When triclinic Zn4Cd6SeSTe8 (P1) is calculated with r²SCAN, the mh* (harmonic average over directions) is 0.233 mₑ.
When tetragonal Ru2PtNiAl4 (P4mm) is calculated with HISS+SOC, the V/N is 13.0 A^3/atom.
When MgCdZn2O4 (Pm) (-1% biaxial strain in the (010) plane) is calculated with HSE06@PBE, the calculated minimum vertical band gap is 2.462 eV.
We ran r²SCAN on tetragonal Ta3Ni4 (I4/mmm) (+1.6% biaxial (110) strain at constant perpendicular cell length) and found that its average nearest-neighbour interatomic distance is 2.582 angstrom, its d_min(Ta–first shell) is 2.581 angstrom and its longest Ta bond length in the first coordination shell is 3.192 angstrom.
When monoclinic C6H4BCl3N2Te (C2/m) is calculated with r2SCAN+D3(BJ)+SOC, the CBM effective mass is 1.99 mₑ.
When an ultrathin sheet of hafnium disulfide is calculated with rev-vdW-DF2, the electron affinity χ is 5.35 eV.
We ran r²SCAN on trigonal Pd4In3Sn2Sb (P3m1) and found that its V/N is 21.4 A^3/atom.
We ran HSE on monoclinic Na6H4ClF (C2/m) and found that its ρ is 1.769 g/cm^3, its average nearest-neighbour interatomic distance is 2.400 angstrom, its lattice parameter a is 18.15 angstrom, its length of lattice vector b is 3.510 angstrom, its unit cell dimension c is 6.144 angstrom and its conventional unit cell angle β is 109.5 deg.